Calculated properties

Compound & Case & Theory & Shortest central atom–ligand distance d(La–N) [Å] & Longest La(center)–N(ligand) distance [Å] & Distance between La and O [Å] & N–La–N angle [degrees] & Smallest N–La–O bond angle [degrees] & Maximum N-La-O angle [degrees] \\
\hline
gaseous La(NEtMe)2(OH) & name: bis(ethylmethylamido)(hydroxo)lanthanum & ωB97X-D3(BJ) & 2.301 & 2.324 & 2.200 & 113 & 119 & 120 \\